Formula & Space group & System & Theory & Remark & Result \\
\hline
hafnium tantalum carbide (Hf$_2$TaC$_3$) & P$\bar{3}$m1, #164 & - & DFT-PBE & - & DOS near E$_F$ (about ±0.2 eV) 0.228 states/eV per atom \\
lithium tin tungsten oxide (Li$_2$SnWO$_6$) & R3, #146 & - & PBEsol+U & - & direction-averaged hole mass m$_h$ (harmonic mean) 3.175 m₀ \\
HfZrC2 & R-3m & -1% biaxial strain in the (0001) plane & DFT-PBEsol & - & cell length a 3.247 Å; cell length c 32.32 Å; mass density 9.917 g/cm³; average nearest-neighbor distance ⟨d$_{NN}$⟩ 2.304 Å; d$_{min}$(Zr–first shell) 2.317 Å; longest Zr bond length in the first coordination shell 2.320 Å \\
cobalt boride (Co$_4$B$_3$) & C2/c, #15 & - & DFT-PBEsol & - & mass density 7.920 g/cm³; average nearest-neighbor distance ⟨d$_{NN}$⟩ 1.946 Å; cell length a 6.239 Å; length of lattice vector b 4.847 Å; cell length c 7.569 Å; conventional unit-cell parameter β 100.7 ° \\
FePSe$_3$ & R$\bar{3}$, #148 & -1.2% biaxial strain in the (0001) plane & PBE+D3(BJ) & doubtful & DOS near E$_F$ (about ±0.2 eV) 0.458 states/eV per atom; energy relative to the unstrained structure 2.040 meV/atom; average of the two in-plane principal stresses (tension taken as positive) -1.807 GPa \\
Pb$_3$C$_2$Ge & P6$_3$mc, #186 & - & DFT (LDA) & doubtful: the average over energy may be far from the value at the Fermi level itself, and can even change the other way & DOS near E$_F$ (about ±0.4 eV) 0.304 states/eV per atom \\
TiMoN & P3m1 & - & DFT-PBEsol & - & DOS near E$_F$ (about ±0.2 eV) 0.396 states/eV per atom; avg. Fermi velocity v$_F$ 5.000 10⁵ m/s; direction-averaged Drude plasma frequency 4.894 eV; intraband plasma energy for polarisation parallel to the basal plane 4.781 eV; intraband plasma frequency ω$_p$ (E ∥ c) 5.111 eV; orientation-averaged ρλ product 11.33 10⁻¹⁶ Ω m² \\
HfSi$_2$CGe$_2$ & Cm, #8 & - & PET-OMAD-S (machine-learned potential) & - & volume per atom 17.6 Å3/atom \\